Cd7Ag4La [I4_1/a] by DFT-r2SCAN => net magnetic moment 0.00 μB/atom
Ti3Mg2N5 [R-3m] by DFT-r2SCAN => net magnetic moment 0.00 μB/atom
Ti2Cs3O2Br7 [Cmcm] by DFT-r2SCAN => net magnetic moment 0.00 μB/atom
MoSe2 [P-6m2] by r2SCAN+rVV10 => net magnetic moment 0.00 μB/atom
SrPdO3 [Pnma] by r2SCAN+rVV10 => net magnetic moment 0.00 μB/atom
Li3Sc2Al15 [R-3m] by DFT-r2SCAN => net magnetic moment 0.00 μB/atom
LaIrC2 [P41] by r2SCAN+rVV10 => net magnetic moment 0.00 μB/atom
Mo2MgCN2 [P6_3/mmc] by DFT-PBEsol => net magnetic moment 0.00 μB/atom